A neutral Al vacancy (next to 4 P) in GaAl5P3Sb3 (Pmm2) (24-atom cell) was studied in HLE16 (remark: doubtful: the moment doesn't fit the electron count, so bands are partly filled on this k-mesh), where its M_tot per cell equals 2.669 μB and its maximum site-projected spin moment equals 0.413 μB.
Copper at the indium position (Cu_In) in monoclinic Ge2In2O7 (1 in 6) was studied in PBEsol+U, where its M_tot per cell equals 2 μB and its maximum site-projected spin moment equals 0.946 μB.
A neutral Bi-on-I antisite in a sheet of Bi2O2BrI (24-atom cell) was studied in GGA-PBEsol (remark: doubtful: the moment doesn't fit the electron count, so bands are partly filled on this k-mesh), where its M_tot per cell equals 0.667 μB and its maximum site-projected spin moment equals 0.355 μB.
Within MS1, neutral interstitial fluorine (F_i) in Ba2BrF2I (P4mm, no. 99) (24-atom cell) (remark: doubtful) is found to have a M_tot per cell of 0.333 μB and a maximum site-projected spin moment of 0.099 μB.
A neutral oxygen-site vacancy (v_O) (site 2 of 2) in O3TiV (R32, no. 155) (40-atom cell) was studied in r2SCAN+D3(BJ), where its M_tot per cell equals 0.000 μB and its maximum site-projected spin moment equals 1.913 μB.
Within r2SCAN0, tin at the indium position (Sn_In) (site 4 of 8) in ordered InP0.75As0.25 (P3m1, no. 156) (1 in 24) (remark: doubtful: the k-mesh, or the interpolation on it, may be too coarse) is found to have a M_tot per cell of 0.000 μB and a maximum site-projected spin moment of 0.000 μB.
Within r²SCAN, Co substituting for Ag in AgAlO2 (P63/mmc) (1 in 8) is found to have a M_tot per cell of 2.002 μB and a maximum site-projected spin moment of 2.033 μB.
Within r²SCAN, neutral tellurium on the iodine site (Te_I) in Cs4HITe (I4mm, no. 107) (35-atom cell) is found to have a M_tot per cell of 1 μB and a maximum site-projected spin moment of 0.132 μB.
Boron at the germanium position (B_Ge) in clinopyroxene GeMgO3 (12.5% B) was studied in r²SCAN, where its M_tot per cell equals 1 μB and its maximum site-projected spin moment equals 0.623 μB.
A neutral P-on-In antisite (site 1 of 4) in InGaP2 (R3m) (48-atom cell) was studied in GAM, where its M_tot per cell equals 0.000 μB and its maximum site-projected spin moment equals 0.000 μB.
Indium at the cobalt position (In_Co) in AlCoMn2 (F-43m, no. 216) (1 in 8) was studied in mBEEF, where its M_tot per cell equals 67.97 μB and its maximum site-projected spin moment equals 3.784 μB.
Within GGA-PBEsol, a neutral Rb interstitial in RbNiInCl6 (P312) (27-atom cell) is found to have a M_tot per cell of 5 μB and a maximum site-projected spin moment of 1.314 μB.